Simulation summary

With mBEEF, we obtain for the (001) surface of Ba2InO4 (I4/mmm) (13.1 Å film) a calculated energy gap of 0.00 eV.

Calculations on the (110) surface of HfIrCoIn (F-43m) (4.5 Å film) with HSEsol yield a calculated energy gap of 0.00 eV.